{"compound": "amorphous phase of InGaZnO₄ (3 K/ps quench)", "system": "Ga atom (bonded to 4 O; 2.66 Å from the defect) at interstitial H (charge -1; as H on metal; nearest metals Zn at 1.7 Å, Zn at 1.9 Å, In at 2.2 Å, Ga at 2.7 Å and Ga at 3.1 Å)", "method": "r2SCAN", "remark": "such values missed their lab check; a learned potential made the glass; usually not the lowest form at this charge; includes a lasting rearrangement of the glass", "C_Q(⁷¹Ga) [MHz]": 12.4, "quadrupolar asymmetry parameter ηQ": 0.56}
{"compound": "Ruddlesden-Popper Sr5Ti4O13", "system": "(001) film at +1% biaxial strain, space group Cmc21, the ideal Ruddlesden-Popper cell's axes a ≤ b", "method": "r²SCAN+rVV10", "remark": "not checked against measurements; its symmetry isn't settled", "unit-cell dimension a [Å]": 3.932, "lattice constant b [Å]": 3.932, "c-axis lattice constant [Å]": 35.651, "cell volume divided by the number of formula units [Å^3]": 275.55, "mean octahedron–anion–octahedron bond angle [°]": 176.3}
{"compound": "SiICH₃* → SiCH₃* + I* step on the Si-terminated PtSi(011) slab (axes b < a < c)", "method": "r²SCAN+rVV10//rev-vdW-DF2", "remark": "not checked against measurements", "reaction energy relative to isolated adsorbed species, without coadsorbate interactions [eV]": -0.40}
{"compound": "tungsten cluster containing 4 atoms, supported on silver(111)", "system": "most favorable adsorption geometry found, cluster unreacted with the surface", "method": "RPBE", "remark": "the same calculation in r2SCAN+rVV10 missed its lab check", "average adatom–adatom binding energy per atom of the cluster, isolated-adatom reference (positive = attractive) [eV]": 2.76, "energy per atom relative to the bulk metal [eV]": 3.04, "cluster binding energy per atom with respect to atoms in vacuum (> 0 if bound) [eV]": 4.61, "binding energy relative to separate adsorbed clusters of 2 and 2 atoms (positive if bound) [eV]": 4.04}